compound; space group; functional; volume per atom [Å³/atom]
BaPbCl4; P4/mmm; optB88-vdW; 30.8
MgPd4Ag4; I4/mmm; EAM (force field); 16.4
Sr4LiAg3Te4F4; I-42m; DFT-PBEsol; 21.7
MgAg2Cu; I-4m2; DFT-r2SCAN; 16.0
YWN3; Ama2; PET-OMat-S+D3(BJ) (machine-learned potential); 14.7
HfNb3Rh12; Im-3m; DFT-r2SCAN; 14.6
Cs4KCuBi2; R-3m; DFT-r2SCAN; 46.0
Nb4MnFe5Al2; Amm2; DFT-r2SCAN; 13.8
ScPbIO6; P312; DFT-r2SCAN; 14.7
Ti4Ir2Co; R-3m; DFT-PBEsol; 15.4
Pd10InHgSe2; I4/mmm; DFT-r2SCAN; 16.6
KTlHgSnTe4; I222; MACE-MPA-0 (machine-learned potential); 36.2
Ir2Co3PtAl2; Pmmm; DFT-PBEsol; 12.7
thenardite-type Cd2SiO4; -; DFT-r2SCAN; 12.5
ordered Zn0.5Cd0.5S; Pm; Stillinger-Weber (force field); 22.2
Y3AgPd2Si2Ge; Amm2; PET-OMat-S (machine-learned potential); 19.5